Task: estimate the TM result for Sb substituting for Si in Nb3Si2 [P4/mbm] (1 in 12).
Answer: electronic density of states near the Fermi level (within about 0.4 eV) 0.604 states/eV per atom

Task: estimate the HISS result for a (001) slab of Ca3InGa (film thickness ca. 8 Å, Miller indices {110} referred to the underlying tetragonal lattice).
Answer: work function Φ 3.27 eV

Task: estimate the SevenNet-l3i5 (machine-learned potential) result for a neutral O vacancy (VO) (5-fold site) in LaBiRu2O6 [No. 146] (vs. pure elements, 30 atoms/cell).
Answer: E_f 3.52 eV

Task: estimate the r2SCAN+rVV10 result for Pt3NiCu4 [Amm2].
Answer: electronic density of states near the Fermi level (within about 0.4 eV) 0.772 states/eV per atom, spin polarization near the Fermi level -30.72 % and largest atomic spin magnetic moment 0.693 μB

Task: estimate the r2SCAN+D3(BJ)-ATM result for Bi on the Ag site (BiAg) in delafossite silver indium oxide [No. 166] (on 1 of 7 sublattice sites).
Answer: total spin moment m_s of the cell 1.926 μB

Task: estimate the DFT (r2SCAN) result for the (100) face of Ta6WMo [No. 139] (d_slab = 9.1 Å).
Answer: work function Φ 4.78 eV

Q: What does DFT (LDA) give for the (010) face of GaAl2As2Sb [No. 44] (d_slab = 12.4 Å)?
A: The ionization energy is 4.94 eV.

Q: What does MACE-MPA-0 (machine-learned potential) give for BaCo2Si2 [No. 139]?
A: The enthalpy of formation is -0.48 eV/atom.

Task: estimate the PET-OMat-S (machine-learned potential) result for V5W4Cr [P4/mmm].
Answer: Voigt–Reuss–Hill shear modulus 50.48 GPa, Hill-averaged Young's modulus 141.1 GPa, elastic stiffness constant C11 347.1 GPa, elastic stiffness constant C12 171.2 GPa, elastic stiffness constant C13 171.1 GPa and elastic stiffness constant C33 347.8 GPa

Q: What does PBEsol+DMFT give for Ti3AlC [Pm-3m]?
A: The max. long-lived d moment (PM state) is 0.120 μB and the largest instantaneous d-shell magnetic moment is 1.602 μB.

Task: estimate the BEEF-vdW result for C on the N site (CN) in Ti2InN [No. 160] (on 1 of 7 sublattice sites) (remark: doubtful: it includes the strain energy of another functional's geometry).
Answer: substitution energy E_sub 1.19 eV

Task: estimate the r2SCAN+rVV10 result for Ge2SeTe [Pmc21].
Answer: cell volume per atom 26.2 Å3/atom